HISS gives N at a substitutional site next to Sn at a substitutional site in germanium (Ge) (net spin moment: 0 μB for charge +1, 1 μB for charge 0) (remark: such values missed their lab check) a vertical emission energy if radiative (electron capture at charge +1) of 0.44 eV, a vertical photoionization energy (electron release from charge 0) of 0.51 eV, a vertical emission energy if radiative (hole capture at charge 0) of 0.55 eV and a vertical photoionization energy (hole release from charge +1) of 0.62 eV.
rev-vdW-DF2 gives a parallel WSi2N4 bilayer sliding from AbBcBbA BcCaCcB to AbBcBbA CaAbAaC stacking (out-of-plane pressure of 1 GPa, stacking labeled bottom to top, anions in uppercase) (remark: the same calculation in r2SCAN+rVV10 missed its lab check) a width of a shear domain wall (Frenkel-Kontorova model) of 6.52 nm.